Calculated properties

At the r²SCAN level, an In atom (bonded to 5 O; to 6 O without the defect; 2.44 Å from the defect) at an O vacancy (charge 0; the missing O was bonded to 4 In; nearest metals In at 1.7 Å, In at 1.9 Å, In at 2.3 Å, In at 2.4 Å and Ga at 3.5 Å) in amorphous ternary oxide containing indium and gallium in a mole ratio of 2 to 1 (remark: such values missed their lab check, which had only other elements; a learned potential made the glass; it may ionize in a larger cell) shows a QCC C_Q for In-115 of 251 MHz and an electric field gradient asymmetry parameter of 0.52.